DFT results

Calculations on the band of the Si-H stretch of SiH bonded to three Si (3 modes per cell) at the reacting site before the step Si-H* + SiMe3(NMe2) → Si-SiMe3* + HNMe2 on H/Si(110) at 1 ML coverage (one H atop each surface Si) (simulation cell of 1.3 nm²) with GGA-PBEsol yield an intensity-weighted average harmonic wavenumber of 2083 cm-1.

With r²SCAN, we obtain for P on Ge's site next to interstitial H in zinc-blende SiGe (F-43m) (an ordered alloy, charge 0, C3v symmetry, local vibrational mode: the 3rd highest of 4, 2-fold degenerate) a harmonic vibrational frequency of 436 cm-1 and a harmonic mode frequency ω (64-site supercell, Brillouin zone sampled at one point) of 442 cm-1.